DFT results

niobium zirconium oxide NbZrO4 [Pc, #7] by DFT-r2SCAN => density of states within about 0.4 eV of the Fermi level 0.426 states/eV per atom
W4HfSi7 [Amm2], at 4 GPa by DFT-r2SCAN => density of states within about 0.4 eV of the Fermi level 0.141 states/eV per atom
alpha-Fe2O3, NSP calculation by DFT-r2SCAN (remark: doubtful) => density of states within about 0.4 eV of the Fermi level 1.256 states/eV per atom, energy relative to the ferromagnetic start 780.5 meV per Fe atom
niobium ruthenium sulfide NbRuS4 [P2_1/c, #14], at p = 5 GPa by WC => density of states within about 0.4 eV of the Fermi level 0.553 states/eV per atom
V4CP2 [P-62m, #189], uniaxial ε_[11-20] = -4.5%, ε_⊥ = 0 by DFT-PBE => density of states within about 0.4 eV of the Fermi level 0.606 states/eV per atom, energy relative to the unstrained cell 30.33 meV/atom, uniaxial stress, positive in tension -19.31 GPa
Zr6BSnSi [P-6, #174] by DFT-PBEsol => density of states within about 0.4 eV of the Fermi level 0.739 states/eV per atom
WSe2 [Pa-3] by rev-vdW-DF2 => density of states within about 0.4 eV of the Fermi level 1.148 states/eV per atom, shear modulus (Hill average) 52.45 GPa, Young's modulus (Hill average) 138.6 GPa, energy relative to the trigonal prismatic (2H) structure 640.9 meV/atom, Poisson's ratio (Hill average) 0.321, longitudinal speed of sound in a polycrystal 4.582 km/s [measured: WSe2 (P63/mmc): Young's modulus = 258.6 GPa (monolayer)]
bismuth selenide Bi2Se [P-3m1, #164], -2.4% equibiaxial strain in (10-10) by DFT-PBEsol (remark: doubtful) => density of states within about 0.4 eV of the Fermi level 0.419 states/eV per atom